ScGaAlN3 [I4mm], -1% biaxial strain in the (001) plane
functional: HSE06
theoretical VBM–CBM gap: 1.9 eV